Simulation summary

N2 adsorbed on the (10-12) facet of TaSi2 with Si as the terminating layer; rev-vdW-DF2; adsorption zero-point energy difference, adsorbed minus free state 0.06 eV; total net Bader charge summed over the adsorbate atoms -0.29 e; work-function difference between the surface with and without the adsorbate, one adsorbate per 1.53 nm² -0.03 eV; harmonic ν_max of the adsorbate 2127 cm⁻¹
MgCl2(10-14), reaction Mg(hfac)* + Cl* + Hhfac(g) → Mg(hfac)2* + HCl(g) at a top Mg atom (originally bonded to 5 Cl), 1.56 nm² cell; rev-vdW-DF2//r2SCAN+rVV10 (remark: not checked against measurements); reaction energy of the ligand's uptake -0.29 eV
gas-phase reaction WF6 + C6H5OH → W(OC6H5)F5 + HF, second reactant: a molecular model of a phenolic hydroxyl; surface modeled: an oxidised carbon mask, or a resist; transition-state theory with Eckart tunneling on PBE0-D3(BJ)//ωB97X-D3(BJ) (remark: not checked against measurements); log10 rate constant (cm3 molecule-1 s-1, 100 °C, high-P limit) -25.0; log10 rate constant (cm3 molecule-1 s-1, 200 °C, high-P limit) -22.9; log10 rate constant (cm3 molecule-1 s-1, 300 °C, high-P limit) -21.5; log10 rate constant (cm3 molecule-1 s-1, 400 °C, high-P limit) -20.6
Al in place of one Nb atom 4.6 Å below the Nb(110) surface; rev-vdW-DF2 (remark: this method missed its lab check on pure metals); substitution energy of Al for Nb relative to bulk Al and bulk Nb -0.68 eV
B1 titanium carbide, N_{i} defect, in the lowest form on its migration path; r2SCAN meta-GGA (remark: a rival form or path lies close; not checked against measurements); lowest eigenvalue of the elastic dipole tensor (positive for lattice expansion) 3.3 eV; intermediate eigenvalue of the elastic dipole tensor (positive for lattice expansion) 3.3 eV; largest principal value of the elastic dipole tensor (positive for lattice expansion) 24.3 eV
crystalline germanium (Fd-3m) doped to 1.4×10²¹ cm⁻³ with substitutional boron (3.12 atomic percent), periodic array of neutral dopants, at the undoped r2SCAN lattice, no spin-orbit coupling, conduction band edge taken at L; LAK on r2SCAN geometries (remark: the same calculation in HSE06 missed its lab check); calculated band-gap change ΔEg for jellium hole doping of the pure host to the same carrier concentration 0.007 eV; optical band gap widening (undoped host, same hole concentration, jellium background) 0.881 eV; m*h,opt of the undoped host at matched carrier density with jellium compensation 0.329 m_e; unscreened plasma energy of the undoped host at the same hole concentration with a jellium background 2.39 eV
gas-phase reaction NO → N + O; ωB97M-V//PBE0-D3(BJ) (remark: not checked against measurements; unsure, as CCSD(T) disagrees); ΔrH(298 K) 637.2 kJ/mol
(OH + H)/Si(100)-(2×1) with one pair on every dimer and all pairs oriented alike along the row, band of the O-H stretch of OH bonded to Si (one mode per cell) at the reacting site after the step O-H* + MoO2Cl2 → O-MoO2Cl* + HCl, 1.2 nm² cell; r2SCAN+rVV10 (remark: the product may have lower forms); average bond length for the stretching mode 0.963 angstrom; interatomic force constant along the bond axis, from the Cartesian Hessian 49.1 eV/Å²